Computed values

optB88-vdW//rev-vdW-DF2 predicts that the reaction MoOCl4* + Si* → MoOCl3* + SiCl* on Mo(321) precovered with 5.4 Si per nm² (1.11 nm² cell) (remark: the same calculation in rev-vdW-DF2 missed its lab check on clean surfaces' barriers; it may split as it lands; a lower minimum lies just before the saddle; only an estimate, as no saddle converged; the top lies below the separated reactants or products) has an E<sub>a</sub> relative to separately adsorbed reactants of -0.02 eV.
r2SCAN meta-GGA predicts that Lu on Hf's site next to W on Hf's site in monoclinic HfO2 in P21/c (charge +1, atom: O with 1 W at 1.86 Å, 1 Hf at 2.19 Å and 1 Lu at 2.35 Å, 1.9 Å from the defect) has a ground-state q<sub>Bader</sub>(O) of -1.15 e and a defect-induced change in the Bader charge on oxygen of 0.15 e.
r2SCAN meta-GGA predicts that the tetragonal (P42/nmc) phase of HfO<sub>2</sub> with cation-site Sc on 6.25% of cation sites and anion-site H on 3.12% of anion sites (zero external stress, random alloy modelled by one Hf<sub>30</sub>Sc<sub>2</sub>O<sub>62</sub>H<sub>2</sub> SQS) (remark: the same calculation in r2SCAN+rVV10 missed its lab check; the cell is held, and may deform if free) has a tr(ε^S)/3 (static, relative) of 60.6, an ε<sub>min</sub>^S (static, smallest principal value) of 18.0, an ε<sub>2</sub>^S (static, ε<sub>1</sub>^S ≤ ε<sub>2</sub>^S ≤ ε<sub>3</sub>^S, principal values) of 63.8 and a maximum principal value of the clamped static dielectric tensor (constant strain) of 100.1.
r2SCAN meta-GGA predicts that interfacial Pd at coincident Mo(110)/Ru(0001) (most open Mo site, substitutional, solute density 1 per 1.05 nm², matching ratio 15:16 surface cells, θ = 24.7°, Ru strain of 3% and 0.9%) (remark: not checked against measurements; an idealized interface, with no sites tried inside the Ru) has a solute segregation energy, referenced to a substitutional site in bulk Mo (negative values favour segregation) of -0.62 eV.
PBEsol on HSE06 geometries predicts that the Cl<sub>O</sub>–Ga<sub>Al</sub> complex in α-Al<sub>2</sub>O<sub>3</sub> (charge 0, spin 1/2, about C1 symmetry, nucleus: O with 3 Al at 1.81 to 1.90 Å and 1 Ga at 2.03 Å, 2.03 Å from the atom with the most spin) (remark: this charge is never the stable one) has a ¹⁷O isotropic hyperfine coupling constant of -137 MHz, a ¹⁷O dipolar hyperfine coupling T (A∥ = a<sub>iso</sub> + 2T) of -17.2 MHz and a net unpaired spin inside the atomic Voronoi polyhedron of 0.115 electrons.
transition-state theory on RPBE with PBEsol's prefactor gives a single Fe adatom at an A step (with a square microfacet) of Pd(111) (remark: the same calculation in r2SCAN+rVV10 missed its lab check on barriers; the adatom is metastable, as it's lower once it enters or rearranges the surface; the slab's magnetism may be an artefact; only a scale, as the barrier is under 3 kT) a single-path rate of terrace migration by hopping at 250 °C of 2.5e+11 s⁻¹ and a single-path rate of terrace migration by hopping at 400 °C of 4.4e+11 s⁻¹.
harmonic transition-state theory on r2SCAN+rVV10//rev-vdW-DF2 gives the reaction SiH3CH3* → SiH2CH3* + H* on Si-terminated CoSi2(111) precovered with 2.7 Me-amd per nm² (1.49 nm² cell, Me-amd: N,N'-dimethylacetamidinate) (remark: the same calculation in rev-vdW-DF2 missed its lab check on clean surfaces' barriers; the layer rearranges into a lower form than its reference; the layer has a lower arrangement that the search missed; counts from the reactant's rearranged layer; the top may be too high, as its layer is in a higher form than the reactant's) a log10(k<sub>1</sub>/s⁻¹), forward step, T = 200 °C of 4.6, a log10(k<sub>1</sub>/s⁻¹), forward step, T = 300 °C of 5.7 and a log10(k<sub>1</sub>/s⁻¹), forward step, T = 400 °C of 6.4.
HSE06-D3(BJ)//r2SCAN+rVV10 predicts that the etch step (*N)2Si(OH)2 + H2O(g) + H2O(g) → (*N)Si(OH)3 + *NH + H2O(g) (H2O breaking the Si-N back bond, with a second H2O as the proton's relay; once the site has reacted with 1 H2O; the site also has a dative bond to *NH2) on β-Si3N4(0001) with 6.0 OH and 6.0 NH per nm² (1.50 nm² cell) (remark: not checked against measurements; the surface is metastable, as it has a lower form) has a simultaneous adsorption energy of both reactant molecules (below zero when bound) of -1.21 eV.
DLPNO-CCSD(T)/CBS//B3LYP-D4 plus ωB97M-V/SMD solvation with no outer waters gives aqueous complex formation ([Pd(C<sub>2</sub>H<sub>7</sub>NO)(H<sub>2</sub>O)<sub>2</sub>]^2+ + C<sub>2</sub>H<sub>7</sub>NO = [Pd(C<sub>2</sub>H<sub>7</sub>NO)<sub>2</sub>]^2+ + 2 H<sub>2</sub>O) (ligand, in any protonation state: ethanolamine) (remark: the same calculation in ωB97M-V/SMD missed its lab check; the method's mean absolute error on like measurements is 9.5 log units) a base-10 logarithm of the binding constant K at 25 °C of 16.5.
rev-vdW-DF2 gives N<sub>2</sub>O adsorbate on Ru(0001) predosed with 1.3 cod per square nanometre (1.59 nm² cell, cod: 1,5-cyclooctadiene) a nearest-neighbour N_ads–Ru_surf distance of 2.00 angstrom, a nearest-neighbour O_ads–Ru_surf distance of 2.10 angstrom, a d_N–N of the adsorbed species of 1.38 angstrom and a N–O bond length in the adsorbate of 1.39 angstrom.
HSE06 on r2SCAN+rVV10 geometries predicts that tetragonal (P42/nmc) Hf0.5Zr0.5O2 with La on 3.12% of the cation sites and F on 1.56% of the anion sites (stress-free, one quasi-random Zr16Hf15LaO63F cell) (remark: not checked against measurements) has an E<sub>HOMO</sub> − E<sub>HOMO</sub>(polar Pca2_1 phase), anion-aligned of -0.13 eV and a lowest unoccupied level relative to that of the polar Pca21 phase, aligned at the anions of 0.08 eV.
LAK on r2SCAN geometries predicts that a Zn atom (bonded to 4 O; 3.93 Å from the defect) at an O vacancy (charge +2; the missing O was bonded to 4 Zn; nearest metals Zn at 2.0 Å, Zn at 2.1 Å, Zn at 2.3 Å, Zn at 2.5 Å and Zn at 3.3 Å) in amorphous In-Zn oxide (In:Zn = 1:5) (remark: such values missed their lab check; a learned potential made the glass; includes a lasting rearrangement of the glass) has a zinc-67 quadrupolar coupling C_Q of -27.1 MHz.
PBEsol on HSE06 geometries predicts that Mo<sub>Ti</sub> in rutile TiO<sub>2</sub> (charge 0, spin 1, about C2h symmetry, nucleus: O with 2 Ti at 1.96 to 1.97 Å and 1 Mo at 1.99 Å, 1.99 Å from the atom with the most spin, mean of 2 alike) has a ¹⁷O isotropic hyperfine coupling constant of 2.68 MHz, a ¹⁷O dipolar hyperfine coupling T (A∥ = a<sub>iso</sub> + 2T) of -1.46 MHz, a quadrupolar coupling constant χ of oxygen-17 of 1.18 MHz and a net unpaired spin inside the atomic Voronoi polyhedron of 0.027 electrons.
PBEsol on HSE06 geometries predicts that the Fe<sub>Ga</sub>–Li<sub>i</sub> complex in wurtzite GaN in #186 (defect charge 0, total spin 2, approximate point group Cs) has a spin population summed over all Fe atoms of 3.39 electrons, a spin population summed over all Ga atoms of 0.12 electrons, a spin population summed over all Li atoms of 0.00 electrons and a spin population summed over all N atoms of 0.49 electrons.
HSE06 hybrid DFT gives interstitial Au in rhombohedral Bi2Te3 in R-3m (with the pure elements as reservoirs) (remark: a lower state may be missing; not checked against measurements) a formation energy with the Fermi level at midgap of 0.68 eV, a preferred defect charge q with the electron chemical potential at mid-gap of 1 e, a formation energy (charge +3, Fermi level at VBM) of 0.23 eV, a formation energy (charge +1, Fermi level at VBM) of 0.24 eV and a formation energy (charge -1, Fermi level at VBM) of 1.88 eV.
LAK on r2SCAN geometries gives an O atom (bonded to 3 Ga; 2.48 Å from the defect) at an O vacancy holding one H (charge +1; as H on metal; the missing O was bonded to 1 In, 1 Ga and 1 Zn; nearest metals Ga at 1.8 Å, Zn at 2.3 Å, In at 2.6 Å, Ga at 3.2 Å and Zn at 3.3 Å) in amorphous InGaZnO_x (In/Ga/Zn molar ratio 1/2/1) (remark: such values missed their lab check; a learned potential made the glass) a ¹⁷O quadrupolar coupling constant C_Q of 5.24 MHz.
r2SCAN on HSE06 geometries gives the Cl<sub>O</sub>–Sr<sub>Zr</sub> complex in monoclinic ZrO<sub>2</sub> in #14 (charge -2, spin 1/2, on the O site with 3 Zr at a mean 2.09 Å, about C1 symmetry, nucleus: Zr with 7 O at 2.06 to 2.30 Å, 3.09 Å from the atom with the most spin) a net unpaired spin inside the atomic Voronoi polyhedron of 0.189 electrons.
r2SCAN meta-GGA gives an O atom (bonded to 2 Ga and 2 Zn; 3.65 Å from the defect) at interstitial H (charge +1; as a hydroxyl; nearest metals Ga at 2.4 Å, Ga at 2.5 Å, Zn at 2.5 Å, Ga at 2.6 Å and Ga at 3.4 Å) in amorphous Ga-Zn oxide (Ga:Zn = 2:1) (remark: not checked against measurements; a learned potential made the glass; includes a lasting rearrangement of the glass; without the cell's charged background, about 0.2 eV higher per unit of positive charge; with the core hole its sign may differ) an initial-state O 1s core-level binding energy shift relative to the O average in the defect-free film of -0.06 eV and an initial-state ΔBE(O 1s) vs. the same atom without the defect of -0.18 eV.
HISS gives the Ge<sub>Si</sub>–V<sub>O</sub> complex in alpha-quartz SiO<sub>2</sub> (M<sub>tot</sub> = 1 μ_B at q = +1, M<sub>tot</sub> = 0 μ_B at q = 0, metastable state at q = 0) (remark: one charge is never the lowest (negative U); such barriers missed their lab check, and real ones can be far lower) a ΔE<sub>b</sub> for electron capture, q = +1 (classical, from potential energy curves along the configuration coordinate) of 1.40 eV, an electron capture barrier from Marcus theory (initial charge state +1) of 1.55 eV, a hole capture barrier E<sub>b</sub> (classical, CCD, initial charge state q = 0) of 1.54 eV and a Marcus activation energy for hole capture by the defect in charge state 0 of 1.09 eV.
r2SCAN+rVV10 on r2SCAN geometries gives one impact of a neutral 15 eV Ar atom on bare silicon (100) with p(2×2) dimer buckling (at normal incidence, lateral offsets 1.79 Å from Si at the top and 0.84 Å from Si 1.4 Å down from the top, surface at 0 K) (remark: not checked against measurements; one trajectory, not a mean; too near zero to tell its sign) a residual energy change ΔE (relaxed slab and departed species at rest minus unperturbed slab and free projectile) of 0.22 eV.
harmonic transition-state theory on RPBE//rev-vdW-DF2 gives Al(CH<sub>3</sub>CH(CH<sub>2</sub>)CH<sub>3</sub>)2(C5H5)_ads → Al(CH<sub>3</sub>CH(CH<sub>2</sub>)CH<sub>3</sub>)2_ads + C5H5_ads on the Al-terminated NiAl (100) surface (remark: the barrier may be far too high, as the path may not begin at the reactant's lowest pose; the path may not begin at the reactant's pose) a common logarithm of the rate constant of the back reaction in s⁻¹ per site, at 300 °C and unit coverages of -4.1 and a log10 γ at 300 °C, γ = reaction probability per gas-surface collision of -8.5.
r2SCAN+rVV10 predicts that niobium cluster (n = 5) on a bare GaAs(110) substrate (most stable isomer lying flat on the surface) (remark: the flat form isn't level) has a min. d(Nb–Nb), intracluster of 2.56 angstrom, a nearest-neighbour distance to surface As of 2.57 angstrom, a Bader net charge on the supported cluster (positive = electron-deficient) of 3.16 e, a cluster net spin magnetic moment from Hirshfeld analysis of 2.5 μB and an E<sub>adh</sub> (vs. isolated cluster at its as-adsorbed geometry, positive if bound) of 13.77 eV.
r2SCAN+rVV10 predicts that an MFM capacitor at V = 0 (film: Pca21 Hf<sub>0.5</sub>Zr<sub>0.5</sub>O<sub>2</sub> (001), both electrodes: TiN (111) with Ti termination) (8 cation planes thick, ordered alloy, rock-salt TiN strained to fit the film, abrupt single-domain model, polarization counted from cubic fluorite, polarized from bottom to top, with one added O atom between cation planes 2 and 3 from the bottom, one per 79 Å², neutral cell, planes counted from the interface that the polarization points away from) (remark: not checked against measurements; the film became distorted at an interface) has a ΔE<sub>band</sub> relative to E<sub>F</sub> at cation plane no. 1 (defective − defect-free) of 0.31 eV, a ΔE<sub>band</sub> relative to E<sub>F</sub> at cation plane no. 2 (defective − defect-free) of 0.49 eV, a ΔE<sub>band</sub> relative to E<sub>F</sub> at cation plane no. 3 (defective − defect-free) of 0.52 eV, a ΔE<sub>band</sub> relative to E<sub>F</sub> at cation plane no. 4 (defective − defect-free) of 0.53 eV, a ΔE<sub>band</sub> relative to E<sub>F</sub> at cation plane no. 5 (defective − defect-free) of 0.41 eV and a ΔE<sub>band</sub> relative to E<sub>F</sub> at cation plane no. 6 (defective − defect-free) of 0.25 eV.
r2SCAN meta-GGA predicts that bismuth interstitial in amorphous Ir<sub>45</sub>Ta<sub>55</sub> (atom relaxed after insertion at the largest voids, unweighted mean over sites) (remark: not checked against measurements; a learned potential made the glass) has a dissolution energy relative to bulk Bi of 2.37 eV and an E<sub>sol</sub> at the saddle point of the easiest hop, referenced to bulk Bi of 4.00 eV.
r2SCAN meta-GGA predicts that NbN in #225 (compression ∥ [100], all other σ<sub>ij</sub> = 0) (remark: in r2SCAN the structure is unstable, or nearly so, even before it's strained) has a strain energy at 27% compressive strain of 4403.3 meV/atom and a strain energy at 28% compressive strain of 4823.4 meV/atom.
r2SCAN meta-GGA gives an O atom (bonded to 3 In and 1 Ga; 3.99 Å from the defect) at an O vacancy (charge +2; the missing O was bonded to 2 In and 1 Ga; nearest metals Ga at 1.8 Å, In at 2.0 Å, In at 2.5 Å, In at 3.4 Å and Zn at 3.5 Å) in amorphous InGaZnO_x (In/Ga/Zn molar ratio 3/1/1) (remark: such values missed their lab check; a learned potential made the glass; includes a lasting rearrangement of the glass) a ¹⁷O quadrupolar coupling constant C_Q of -1.66 MHz and an electric field gradient asymmetry parameter of 0.44.
rev-vdW-DF2//r2SCAN+rVV10 predicts that the reaction Al* + 3 F* + H2O(g) → Al vacancy + AlF2(OH)(g) + HF(g) at a top Al atom (originally bonded to 5 F) on α-AlF3(01-12) at its fivefold site (1.92 nm² cell) (remark: r2SCAN+rVV10 missed its lab check on which materials etch) has an overall reaction energy per atom removed of 5.20 eV.
LAK on r2SCAN geometries predicts that an O atom (bonded to 2 In and 1 Ga; 2.73 Å from the defect) at an O vacancy with one H 3.5 Å away (charge -1; as H on metal; the missing O was bonded to 2 In and 1 Ga; the metals nearest to the vacant site are In at 1.7 Å, In at 1.8 Å, In at 2.1 Å, In at 3.0 Å and In at 3.6 Å) in amorphous InGaZnO_x (In/Ga/Zn molar ratio 4/1/1) (remark: such values missed their lab check; a learned potential made the glass; it may ionize in a larger cell; metals trap two of the electrons, and in HSE06 such forms are almost never as stable as charge +1) has a ¹⁷O quadrupolar coupling constant C_Q of -3.33 MHz.
LC-ωPBE-D3(BJ)/SMD//B3LYP-D4 predicts that the Hf–N hydrolysis step in wet etching of surface-oxidized hafnium nitride by pure water (HfF<sub>3</sub>-NH<sub>2</sub> cluster) (3 extra explicit H2O, pure water, hydrolysis reaction) (remark: this method missed its lab check; the metal has fewer neighbors than in many solids, so may react far more easily than its film; the metal may hold too few waters; ωB97M-V's barriers on metals are below measured ones) has a Gibbs free energy barrier at 25 °C (largest rise from the reactants or any preceding minimum) of 49.5 kJ mol⁻¹ and a common logarithm of the transition-state theory (TST) rate per bond per second in pure water at 25 °C of 4.1.
RPBE at r2SCAN's lattice gives the F<sub>O</sub>–Si<sub>Hf</sub> complex in ordered Hf<sub>0.5</sub>Zr<sub>0.5</sub>O<sub>2</sub> in #7 (orthorhombic (polar), (001) planes occupied alternately by Hf and Zr, defect charge -1, O site with CN = 4, C1 local symmetry) an interatomic distance d_Si–O from the defect Si, averaged over 2 adjacent O atoms of 1.797 angstrom and a d(F–Hf) at the defect of 2.120 angstrom.
ωB97M-V//r2SCAN+rVV10 predicts that the reaction OH* + tBuOH → OtBu* + H2O (surface group's replacement) on hydroxylated β-Ga<sub>2</sub>O<sub>3</sub>(010) with 5.8 terminal and 5.8 bridging OH/nm² (cell cross-section 1.37 nm² parallel to the surface) (remark: not checked against measurements) has an adsorption energy of the reactant before it reacts (negative values mean binding) of -1.07 eV, a reaction energy after desorption of the gaseous product, relative to the separated reactants of -0.15 eV, a reaction energy from separated reactants to separated products, best site found of -0.21 eV, a reaction energy to the adsorbed product state, referenced to the separated reactants, before desorption of -1.00 eV and a desorption energy of the volatile product of 0.85 eV.
transition-state theory on RPBE with r2SCAN+rVV10's prefactor gives a single Cu adatom at a close-packed step of Au(100) (remark: the same calculation in r2SCAN+rVV10 missed its lab check on barriers; the prefactor is assumed, and may be tenfold off) a single-path rate of adatom descent at the step via atomic exchange at 25 °C of 5.2e+07 s⁻¹, a single-path rate of adatom descent at the step via atomic exchange at 100 °C of 5e+08 s⁻¹, a single-path rate of adatom descent at the step via atomic exchange at 250 °C of 6.7e+09 s⁻¹ and a single-path rate of adatom descent at the step via atomic exchange at 400 °C of 2.8e+10 s⁻¹.